Calculated properties

According to r2SCAN+rVV10, NF<sub>3</sub> on clean Cu<sub>2</sub>O(111) (non-dissociative adsorption, θ = 0.81 nm⁻²) (remark: at best metastable, as a reacted form is lower in r2SCAN+rVV10) has a deformation energy of the surface of 0.26 eV, a ΔE<sub>def</sub> of the adsorbate of 0.00 eV, an interaction energy of the deformed adsorbate and surface of -0.89 eV, a nonlocal dispersion contribution to the adsorption energy of -0.22 eV, a change in vibrational zero-point energy (ZPE) due to adsorption of 0.02 eV and a highest harmonic wavenumber of the adsorbate of 922 cm^-1.